double perovskite Ba2ScSbO6, antimony monovacancy (V_Sb) by HSE06 hybrid DFT → transition level above valence band (+3/+2) 0.88 eV, transition level below conduction band (+3/+2) 4.46 eV
Si2(CN2)N2 (Aea2, #41), cobalt substituting for carbon (Co_C), μi fixed by the host's decomposition phases by r2SCAN with HSE06 band edges → formation energy with Fermi level in mid gap 4.41 eV
YFe5Al7 (Imm2, #44) by r2SCAN with spin–orbit coupling → orbital moments (spins along c, Y) -0.006 μB, orbital moments (spins along a, Y) -0.014 μB
ZnSnO3 (R-3c), holes by HSE06 with spin–orbit coupling → Seebeck coefficient at 600 K (doping 1e+18 per cm³) 808 μV/K, Seebeck coefficient at 600 K (doping 1e+19 per cm³) 610 μV/K, Seebeck coefficient at 600 K (doping 1e+20 per cm³) 412 μV/K, Seebeck coefficient at 600 K (doping 1e+21 per cm³) 217 μV/K
ordered Cs0.5K0.5AuTe (P-3m1, #164) by r2SCAN+rVV10 → field gradient Vzz (Au) 40.0 ×10²¹ V/m², field gradient's asymmetry (Au) 0.00, quadrupole coupling size (Au) 529 MHz, highest NQR line (Au) 264 MHz
La6RhBr10 (P-1, #2) by r2SCAN+rVV10 → energy of formation -1.92 eV per atom
wurtsalt ZnZrN2 (P3m1, #156), cobalt substituting for zirconium (Co_Zr) by r2SCAN with HSE06 band edges → transition level above valence band (+3/+2) 0.29 eV
wolframite-type indium vanadate, silicon substituting for vanadium (Si_V), in the growth limit that most favours this defect by r2SCAN with HSE06 band edges → formation energy with Fermi level in mid gap 1.90 eV
BaIrCuZn (R3m, #160) by r2SCAN meta-GGA → quadrupole coupling size (Ir) 489 MHz, highest NQR line (Ir) 245 MHz
ordered Ba0.25Sr0.75F2 (Pm-3m, #221), vanadium substituting for strontium, in the growth limit that most favours this defect by r2SCAN with HSE06 band edges → formation energy with Fermi level at valence band top (charge +3) -8.56 eV, formation energy with Fermi level at valence band top (charge +2) -7.06 eV, formation energy with Fermi level at valence band top (charge +1) -4.15 eV, formation energy with Fermi level at valence band top (charge 0) 1.36 eV, formation energy with Fermi level at valence band top (charge -1) 8.76 eV, formation energy with Fermi level at valence band top (charge -2) 17.65 eV
alpha-GeTe (R3m), Ni on Ge's site by HSE06 hybrid DFT (remark: further charges may be stable) → transition level above valence band (0/-2) 0.47 eV, transition level below conduction band (0/-2) 0.25 eV
HfZr2Pt2 (P4/mbm, #127) by r2SCAN meta-GGA → field gradient Vzz (Pt) 39.9 ×10²¹ V/m², field gradient's asymmetry (Pt) 0.11
Ba2Ir2Sn2N (C2/m, #12) by r2SCAN meta-GGA → field gradient Vzz (Ir) 7.85 ×10²¹ V/m², field gradient's asymmetry (Ir) 1
La2Ga (Immm, #71) by r2SCAN meta-GGA → resistivity times mean free path along worst axis 37.3 ×10⁻¹⁶ Ω m²
Tl2CuAuCl6 (I4/mmm) by r2SCAN+rVV10 shifted to the HSE06 gap → direct absorption at 589 nm 36 per μm
Cs2Mo3O9(SeO3) (P6_3, #173) by r2SCAN meta-GGA → rms displacement along one axis at 298 K (Cs) 0.161 Å, rms displacement along one axis at 298 K (Mo) 0.086 Å, rms displacement along one axis at 298 K (Se) 0.094 Å, rms displacement along one axis at 298 K (O) 0.115 Å
YAgSn (P6_3mc, #186), neutral tin monovacancy (V_Sn), Sn-rich chemical potentials by r2SCAN meta-GGA → unrelaxed formation energy 3.37 eV
SrMo3O6(PO4)2 (P2_1/m, #11), 600 K by r2SCAN+U → median speed (heat carriers along the worst direction) 2.0 km/s, median lifetime (heat carriers along the worst direction) 4.8 ps
rubidium hexaiodoplatinate (Fm-3m, #225), mobile holes (h⁺) by HSE06 with spin–orbit coupling → highest power factor over relaxation time (with a coefficient of at least 100 microvolt per K, 300 K) 14 ×10¹⁰ W/(m K² s)
Ni2B on a H-terminated diamond(100) substrate by r2SCAN meta-GGA → interface energy 2.55 J/m²
Ba4Ga2O (P2_1/m, #11) by r2SCAN+rVV10 → volume 36.0 Å³ per atom
PtRhTe2 (Amm2, #38) by r2SCAN meta-GGA → field gradient Vzz (Pt) -6.48 ×10²¹ V/m², field gradient's asymmetry (Pt) 0.63, field gradient Vzz (Rh) 0.81 ×10²¹ V/m², field gradient's asymmetry (Rh) 0.81
Ba2BiSbS5 (Cmc2_1, #36), conduction electrons by r2SCAN with spin–orbit coupling (remark: The undoped crystal's own electrons and holes change the coefficient by 10 μV/K or more up to 10¹⁹ per cm³ at 300 K, up to 10²⁰ at 600 K and up to 10²⁰ at 900 K, and the second set's often at heavier doping and lower temperature too. Those values, of which some even have their sign reversed, hang on the gap, and on giving electrons and holes the same relaxation time. r2SCAN can close a real gap. HSE06 gives these bands a gap of 0.22 eV) → Seebeck coefficient at 900 K (doping 1e+19 per cm³) 18 μV/K
KTlHgSe2 (Pccm, #49) by r2SCAN+rVV10 → field gradient's asymmetry (Tl) 0.05
Ti2Co2Pd (P4/mbm, #127) by r2SCAN meta-GGA → mean spins by Hirshfeld partitioning (Co) 0.97 μB
TaFeGa (P-62m, #189) by r2SCAN with spin–orbit coupling → magnetic anisotropy constant -1.06 MJ/m³, magnetic anisotropy energy -0.28 meV per magnetic atom
Y3ReC3 (Cmcm, #63) by r2SCAN meta-GGA → energy of formation -0.54 eV per atom
Ca2BiIrO6 (P2_1/c, #14), 193Ir Mössbauer resonance by r2SCAN meta-GGA → quadrupole splitting (Ir) 2.80 mm/s, field gradient Vzz (Ir) 15.7 ×10²¹ V/m², field gradient's asymmetry (Ir) 1
CaAuAl (P4/nmm) by r2SCAN meta-GGA → field gradient Vzz (Au) 3.26 ×10²¹ V/m², field gradient's asymmetry (Au) 0.00
Cu2CdSiSe3S (Cm, #8), sulfur monovacancy (V_S) by DD-RSH-CAM (remark: further charges may be stable) → transition level above valence band (+2/0) 0.50 eV, transition level below conduction band (+2/0) 1.68 eV, transition level above valence band (0/-2) 2.07 eV, transition level below conduction band (0/-2) 0.12 eV
K2Ag4S3 (C2/m, #12), hydrogen interstitial (H_i) by DD-RSH-CAM → transition level above valence band (+1/-1) 1.15 eV, transition level below conduction band (+1/-1) 0.14 eV
Be2(BO3)F (R-3c) by r2SCAN meta-GGA → hole polaron mass 6.5 m_e